| Compound | Theory | Remark | Result |
|---|---|---|---|
| bilayer with HfNBr on top of In2Se3-tet | r2SCAN+rVV10 | - | binding energy 12.5 meV/Å²; spacing 3.54 Å; interface dipole -0.0599 eV |
| Au(111) on MgTiO₃(0001) | r2SCAN+rVV10 | this method failed a lab check: work of separation | work of separation 0.851 J/m² |
| CaGeN₂(001) contacted by HoMg(100) | r2SCAN+rVV10 with HSE06 band edges | this method failed a lab check: a barrier's change between two metals on one substrate; 4f levels left out | electron barrier 1.27 eV; hole barrier 2.74 eV |
| NiSi(111) on SnSe(100) (Pnma) | r2SCAN+rVV10 | this method failed a lab check: work of separation | work of separation 1.40 J/m² |
| Pt(100) on ZnAl₂Te₄(100) | r2SCAN+rVV10 | - | shortest distance across 2.41 Å; interface dipole 0.353 eV |
| MgH₂(110)/BaSe₃(100) heterostructure | r2SCAN+rVV10 with HSE06 band edges | - | valence offset (film less substrate) -1.59 eV; conduction offset (film less substrate) 1.43 eV |
| LaTaO₄(100) on PbTe(110) | r2SCAN+rVV10 | - | work of separation 0.490 J/m²; shortest distance across 2.43 Å; interface dipole -0.392 eV |
| Zr₅Te₄(100) on YSF(0001) | r2SCAN+rVV10 | - | shortest distance across 2.18 Å; interface dipole -0.493 eV |
| P42/n Zr3Si(110) on Pnna BiTaO4(010) | r2SCAN+rVV10 | - | shortest distance across 1.92 Å; interface dipole 0.842 eV |
| CdP₂(010) on trigonal SiO₂(101̄0) | r2SCAN+rVV10 | - | shortest distance across 2.04 Å |
| bilayer with SnSe₂ on top of Mo₀.₇₅W₀.₂₅Se₂ | r2SCAN+rVV10 with HSE06 band edges | - | electron barrier from the lower sheet into the upper -1.28 eV |
| bilayer with WSeTe on top of MoSSe | r2SCAN+rVV10 with HSE06 band edges | - | electron barrier from the lower sheet into the upper 0.421 eV |